Task: estimate the rev-vdW-DF2 result for an adlayer of CN on Al-terminated γ-TiAl(110) (1.37 nm² cell).
Answer: work function at an adsorbate density of 0.7 nm⁻² 4.21 eV, mean Bader charge per adsorbate at 0.7 per nm² -2.08 e, work function at an adsorbate density of 2.9 nm⁻² 4.11 eV and mean Bader charge per adsorbate at 2.9 per nm² -2.41 e

Task: estimate the rev-vdW-DF2 result for CH/Ru(10-15) (1.35 nm² cell).
Answer: work function at an adsorbate density of 8.9 nm⁻² 4.36 eV, mean Bader charge per adsorbate at 8.9 per nm² -0.51 e, work function at an adsorbate density of 11.8 nm⁻² 4.12 eV, mean Bader charge per adsorbate at 11.8 per nm² -0.49 e, work function at an adsorbate density of 12.6 nm⁻² 4.02 eV and mean Bader charge per adsorbate at 12.6 per nm² -0.47 e